Within rSCAN, B substituting for Si (B_Si) (site 4 of 5) in SiGe (Cm, No. 8) (1 of 15 replaced) is found to have a calculated occupied-unoccupied gap of 0.000 eV.
A neutral Ge vacancy (site 2 of 3) in Ge3Si11 (Cm) (56-atom cell) was studied in PW91, where its calculated occupied-unoccupied gap equals 0.000 eV.
Bi substituting for Sn (Bi_Sn) in rhombohedral K2Sn2O3 (1 of 8 replaced) was studied in HSE06, where its calculated occupied-unoccupied gap equals 0.000 eV and its largest local spin magnetic moment μ_spin equals 0.275 μ_B.
A neutral N vacancy (V_N) (next to 1 In, 1 Sc and 4 Y) in YSc2InN4 (P4mm, No. 99) (calculated in a cell of 32 atoms) was studied in PBE, where its calculated occupied-unoccupied gap equals 0.000 eV.
Within r²SCAN, a neutral native N interstitial (N_i) in Y2Sc3AlN6 (C2/m, No. 12) (calculated in a cell of 36 atoms) is found to have a calculated occupied-unoccupied gap of 0.000 eV.
Within LDA, Hg substituting for Al (Hg_Al) (site 1 of 4) in GaAl2Sb3 (P3m1, No. 156) (dopant: Hg, 25%) is found to have a calculated occupied-unoccupied gap of 0.000 eV.
Within HSE06, a neutral native P interstitial (P_i) in GaAl5P6 (C222, No. 21) (calculated in a cell of 24 atoms) is found to have a calculated occupied-unoccupied gap of 0.000 eV.
Bi substituting for Ge (Bi_Ge) (4-fold site) in Ge2Si7C3 (Cm, No. 8) (1 of 6 replaced) was studied in PBE, where its calculated occupied-unoccupied gap equals 0.000 eV.
Within PBEsol, a neutral Ti-on-Hf antisite in HfTiSO (P3m1) (36-atom cell) is found to have a calculated occupied-unoccupied gap of 0.000 eV.
Within LDA, a neutral Cd-on-Hg antisite defect (Cd_Hg) (site 2 of 3) in Cd2Hg3ZnTe6 (P3m1, No. 156) (calculated in a cell of 36 atoms) is found to have a calculated occupied-unoccupied gap of 0.000 eV.
Within MS2, In5Al2As7 (Cm, No. 8) is found to have a calculated occupied-unoccupied gap of 0.200 eV.
Within r²SCANh, Ba substituting for K (Ba_K) (6-fold site) in Rb2K2OBr2 (Imm2, No. 44) (dopant: Ba, 25%) is found to have a calculated occupied-unoccupied gap of 0.000 eV.
Br substituting for Te (Br_Te) (next to 3 W) in WMoTe4 (P-6m2, No. 187) (dopant: Br, 6.25%) was studied in rev-vdW-DF2, where its calculated occupied-unoccupied gap equals 0.000 eV.
Within HSE06, a neutral native Ge interstitial (Ge_i) in Sn2Si3Ge5 (C2, No. 5) (calculated in a cell of 30 atoms) (remark: doubtful: the step to a band edge, which was taken from another method's bands, may not hold here) is found to have a calculated occupied-unoccupied gap of 0.000 eV.
Within B3LYP, a neutral Sn vacancy (V_Sn) (site 1 of 2) in TiSn3O8 (Cmmm, No. 65) (calculated in a cell of 24 atoms) is found to have a calculated occupied-unoccupied gap of 1.636 eV.
O substituting for N (O_N) (next to 3 Al and 1 In) in InAlN2 (Pmn21, No. 31) (dopant: O, 25%) was studied in RPBE, where its calculated occupied-unoccupied gap equals 0.000 eV.